Computed values

Q: What does HSE06 give for a (100)-oriented surface of As2BaO8V (C2/m) (4.1 Å film)?
A: The computed E_gap is 1.47 eV.

Task: estimate the HSE06+D3 result for an ultrathin sheet of Cu2S3Zr (P21/m) (1 layer).
Answer: computed E_gap 1.60 eV

Q: What does HSE06 give for a (11-20)-oriented surface of Al2CuRu3 (P-3m1) (6.3 Å film)?
A: The computed E_gap is 0.00 eV.

Task: estimate the r²SCAN result for a (010)-oriented surface of Hf2N3Y2 (C2/m) (8.4 Å film).
Answer: computed E_gap 0.00 eV

Task: estimate the r2SCAN+rVV10 result for an ultrathin sheet of MoTe8Ti2Zr (P2/m) (2 layers) (remark: not the ground state).
Answer: computed E_gap 0.00 eV

Q: What does PBEsol give for Cs2S4SrZn2 (C2/m)?
A: The computed E_gap is 2.33 eV.

Task: estimate the PBEsol result for a (110)-oriented surface of Mg5NiZn4 (P4/mmm) (9.0 Å film).
Answer: computed E_gap 0.00 eV

Q: What does PBEsol give for GdPd2Ga3 (P6/mmm)?
A: The computed E_gap is 0.00 eV.